Within r2SCAN+rVV10, zinc blende ZnS with Mg on 41.7% of the cation sites (stress-free, one quasi-random Zn28Mg20S48 cell) (remark: not checked against measurements) is found to have a lattice constant a of 5.485 Å.
Within GGA-PBEsol, rocksalt MgO with 4 Mg replaced by Cd in a supercell of 16 formula units (single SQS, zero stress, space group P1, pseudocubic axes with a ≤ b ≤ c) (remark: not checked against measurements) is found to have a lattice constant a of 4.355 Å, a lattice constant b of 4.356 Å, a lattice constant c of 4.364 Å, a volume per formula unit of 20.70 Å³ and a largest deviation of a cell angle from 90° of 0.4 degrees.
rock-salt AlN co-doped with 12.5 at.% Zn and 12.5 at.% Sn (cation basis) (zero external stress, random alloy modelled by one Al36Zn6Sn6N48 SQS) was studied in r²SCAN (remark: not checked against measurements), where its lattice constant a equals 4.161 Å.
Within r2SCAN+rVV10, h-BN-like bulk Al0.67Sc0.33N (layers kept flat) with 4.17% cation-site Si and 4.17% anion-site C substitution (zero external stress, random alloy modelled by one Al30Sc16Si2C2N46 SQS) (remark: not checked against measurements) is found to have a lattice constant a of 3.419 Å and a lattice constant c of 4.313 Å.